CaMgSn in Pnma by r²SCAN -> rigidity modulus 34 GPa, elastic modulus (E) 82 GPa
Cd3ZnTe2Se2 in Pmn21, (110) surface by r2SCAN+rVV10 -> surface energy per unit area 0.4 J m⁻²
ScNb<sub>3</sub>N<sub>6</sub> in C2/m by r²SCAN -> mean atomic volume 14 Å³/atom
RbZnSb in P63/mmc by HSE06 -> computed E<sub>g</sub> 1.3 eV
Cu<sub>3</sub>Sn in Pm-3m by r²SCAN -> ⟨γ⟩_Wulff 0.82 J m⁻², flatness of the Wulff construction 1, degree of elongation of the equilibrium particle shape 1, 5 nm particle formation energy 0.170 eV atom⁻¹
SrPbS2 in P4/mmm by r2SCAN+rVV10 -> rigidity modulus 32 GPa, elastic modulus (E) 81 GPa
TiTa4Re4Os in R-3m by r²SCAN -> theoretical density 17.81 g cm⁻³, energy of cohesion 8.01 eV atom⁻¹, DOS(E<sub>F</sub>) 0.198 per eV per atom
BaSrYTaO6 in Pc by r²SCAN -> mean atomic volume 15 Å³/atom
SrGa<sub>2</sub>Te<sub>4</sub> in I422 by r2SCAN+rVV10 -> rigidity modulus 18 GPa, elastic modulus (E) 46 GPa
TaNiGa in F-43m, neutral V<sub>Ni</sub>, Ni-rich conditions by r²SCAN -> defect formation energy 2.9 eV
Cs<sub>3</sub>AlO<sub>3</sub> in C2/m, (11-2) surface plane by r²SCAN -> surface energy per unit area 0.3 J m⁻²
Y<sub>2</sub>Ru<sub>3</sub>Si<sub>3</sub> in Pmmn by r²SCAN -> heat of formation -0.8 eV atom⁻¹
BeAlAsTe in Pca2<sub>1</sub> by HSE06 -> mean atomic volume 23 Å³/atom
La<sub>7</sub>Ni<sub>8</sub>ScO<sub>16</sub>(O<sub>2</sub>)<sub>8</sub> in P1 by r2SCAN+U -> theoretical density 5.46 g cm⁻³
NiCoTe4 in P2/m by r²SCAN -> mean atomic volume 23 Å³/atom
Pb<sub>2</sub>O<sub>3</sub> in R-3 by r²SCAN -> theoretical density 8.61 g cm⁻³, ΔE vs. competing phases 30 meV per atom, energy of cohesion 3.91 eV atom⁻¹ [lab value: Pb2O3 (P21/c): density = 10.05 g/cm³ (298 K)]
Gd<sub>13</sub>Sc<sub>3</sub>O<sub>24</sub> in R-3 by HSE06 -> computed E<sub>g</sub> 5.2 eV
PtSbAs in Pbca by r2SCAN+rVV10 -> computed E<sub>g</sub> 0.1 eV
Re3As7 in Im-3m, (411) surface by r2SCAN+rVV10 -> WF 4.8 eV
BaSrMg<sub>2</sub>Ta<sub>2</sub>N<sub>6</sub> in Pmmn by r²SCAN -> magnetization M 0.0 μB per atom
KNa<sub>3</sub>Ga<sub>4</sub>Te<sub>8</sub> in P2<sub>1</sub>, (111) surface plane, against: water by band alignment in G0W0 (on r2SCAN's bands) (remark: from the mean of two faces 1.1 eV apart; about 0.5 eV less on a face of like energy) -> G0W0 driving force for photocatalytic hydrogen evolution at pH 7 0.74 eV, limiting driving force for water splitting at pH 7 on the most stable surface (G0W0) 0.74 eV
VO<sub>2</sub>F in C2/c, (111) surface plane by r2SCAN+U+rVV10 -> surface energy per unit area 0.3 J m⁻²
CdGe<sub>11</sub>Te<sub>12</sub> in P3m1 by r2SCAN+D4 -> mean atomic volume 28 Å³/atom
ScNb<sub>3</sub>O<sub>6</sub> in P6<sub>3</sub>/mcm by PBEsol -> bulk modulus B<sub>0</sub> 176 GPa
SrHf(BO<sub>3</sub>)<sub>2</sub> in R-3, (01-12) surface plane, against: GaN by r²SCAN -> ionization potential (semilocal DFT) 7.64 eV, χ (semilocal DFT) 1.76 eV
La3ScO6 in R-3 by HSE06 -> computed E<sub>g</sub> 5.6 eV
Nb<sub>2</sub>Si in I4/mcm by r²SCAN -> magnetization M 0.0 μB per atom
Cs<sub>2</sub>In<sub>2</sub>SiP<sub>4</sub> in Ibam by r2SCAN+rVV10 -> ⟨γ⟩_Wulff 0.54 J m⁻², surface area fraction of the dominant form on the equilibrium crystal shape 34 %, flatness of the Wulff construction 1.54, degree of elongation of the equilibrium particle shape 1.01, equilibrium morphology sphericity 0.92, 5 nm particle formation energy -0.391 eV atom⁻¹
Bi<sub>12</sub>AuTa<sub>3</sub>O<sub>28</sub> in P1, (011) surface plane by r²SCAN (remark: may be polar) -> surface energy per unit area 0.7 J m⁻²
Cs<sub>3</sub>SeS<sub>4</sub> in P-1 by r2SCAN+rVV10 -> theoretical density 3.40 g cm⁻³, ΔE vs. competing phases 94 meV per atom, energy of cohesion 3.04 eV atom⁻¹
Pd<sub>4</sub>SbTe<sub>6</sub>I in P3m1 by r2SCAN+rVV10 -> rigidity modulus 23 GPa, elastic modulus (E) 58 GPa
Cr<sub>5</sub>O<sub>12</sub> in Pbcn by r2SCAN+U -> maximum on-site magnetic moment 2.33 Bohr magnetons, saturation magnetic polarisation J<sub>s</sub> 0.00 T, E(lowest non-FM order) − E(FM) -12 meV per magnetic atom